First-principles data

rMS-RPBEl gives a neutral Ni vacancy (site 1 of 4) in rhombohedral Ca$_{3}$Ni$_{8}$In in R3m (36-atom cell, from the pure elements) (remark: doubtful: it includes the strain energy of another functional's geometry) an E$_{form}$ of 1.2 eV.
PET-MAD-S 1.6 (machine-learned potential) gives Hg2Zn3SeTe4 in R3m a formation energy per atom of -0.5 eV/atom.
PBEsol gives orthorhombic WPd$_{4}$Au in Pmmm an average volume per atom of 15 Å³ per atom.
HSE06 gives monoclinic In$_{3}$Ga$_{4}$P$_{2}$As$_{5}$ in Cm a θ$_{D}$ from the mean sound velocity of 319.7 K.
HSE06 predicts that a Ga-for-Hg substitution in trigonal HgGeTe in P3m1 (16.7% Ga) has a DOS within ~0.4 eV of E$_{F}$ of 0.276 states/eV per atom.
PET-OMat-S (machine-learned potential) predicts that a Rb-for-K substitution (next to 4 K, 3 Mg and 4 Sn) in hexagonal K$_{4}$MgCdSn$_{2}$ in P$\bar{6}$m2 (1 in 16) has a ΔE$_{sub}$ of 0.1 eV.
TM predicts that a neutral Pd-on-Mg antisite in SrMgPdSi2 in I-4m2 (25-atom cell) has a DOS within ~0.4 eV of E$_{F}$ of 0.411 states/eV per atom.
LDA gives the (100) surface of tetragonal K$_{2}$MgGeS$_{4}$ in I$\bar{4}$2m (11.4 Å film) a computed electronic band gap of 2.7 eV.
PBEsol+DMFT gives Fe substituting for Pt in B20 PtAl in P213 (1 in 16) a long-time d-shell moment in the paramagnet (maximum over sites) of 1.718 μB and a highest instantaneous on-site magnetic moment of the d electrons of 2.168 μB.
r2SCAN predicts that the (100) surface of orthorhombic Ag$_{2}$AlF$_{5}$ in Immm (9.2 Å film) has an electron affinity of 4.4 eV.
optB88-vdW gives the (100) surface of CaBe2Ge2-type SrPd$_{2}$Sb$_{2}$ (11.6 Å film) a DOS within ~0.2 eV of E$_{F}$ of 0.508 states/eV per atom.
r2SCAN predicts that the (11$\bar{2}$0) surface of rhombohedral BaPt$_{2}$In in R$\bar{3}$m (9.3 Å film) (remark: doubtful) has a DOS within ~0.2 eV of E$_{F}$ of 0.402 states/eV per atom.